Al dopant occupying Si site 1 in layer 5 of an amorphous Ti₀.₃₃(Si,Ge)0.67 contact to Si₀.₅Ge₀.₅ (1 Ge and 3 Si nearest neighbors, sample 4) | r2SCAN (our DFT code, on VASP's structure, k points: 4) | segregation energy ΔE_seg vs. bulk -0.201 eV | electron injection barrier shift 0.863 eV
sample 10 of the contact of amorphous Ti₀.₅₀Si₀.₅₀ on silicon with Si replaced by B at plane 3, site 2 (4 Si neighbours) | HSE06 (our DFT code, unrelaxed) | segregation energy ΔE_seg vs. bulk -0.591 eV | electron injection barrier shift 0.729 eV
Sb in a void on the film side of the a-Ti₀.₅₀(Si,Ge)0.50/Si₀.₅Ge₀.₅ interface (sample 17, site 3, coordinated by 4 Ti, 3 Ge and 3 Si) | HSE06+SOC | segregation energy ΔE_seg vs. bulk -1.88 eV | electron injection barrier shift -0.0137 eV
amorphous Ti₀.₅₀(Si,Ge)0.50 contact on Si₀.₅Ge₀.₅ (sample 19) with the Ge atom at site 4 of layer 1 (coordinated to 2 Ti, 2 Ge and 1 Si) replaced by S | r2SCAN (VASP, relaxed) | segregation energy ΔE_seg vs. bulk -2.13 eV | electron injection barrier shift -0.361 eV | dopant-induced volume change ΔV -2.26 Å3
Sn for Si in plane 2 (site 2, with 1 Zr and 4 Si as neighbours) at a contact of amorphous Zr0.50Si0.50 on Si, sample 2 | r2SCAN (VASP, relaxed, force limit: 0.01) | segregation energy ΔE_seg vs. bulk -0.443 eV | electron injection barrier shift -0.0142 eV | dopant-induced volume change ΔV 8.83 Å3
sample 14 of the contact of amorphous Ti₀.₅₀Si₀.₅₀ on silicon with Si replaced by In at plane 2, site 1 (4 Si neighbours) | PET-MAD (a learned potential, unrelaxed) | segregation energy ΔE_seg vs. bulk -0.0208 eV
Se-doped a-Ti₀.₅₀Si₀.₅₀/Si contact sample 14 (dopant on Si site 3, layer 1, coordination: 4 Ti + 2 Si) | r2SCAN (VASP, relaxed) | segregation energy ΔE_seg vs. bulk -1.52 eV | electron injection barrier shift -0.0208 eV | dopant-induced volume change ΔV 3.44 Å3
Ga dopant occupying Si site 2 in layer 3 of an amorphous Ti₀.₅₀(Si,Ge)0.50 contact to Si₀.₅Ge₀.₅ (1 Ge and 3 Si nearest neighbors, sample 13) | HSE06+SOC | segregation energy ΔE_seg vs. bulk -0.608 eV | electron injection barrier shift 0.327 eV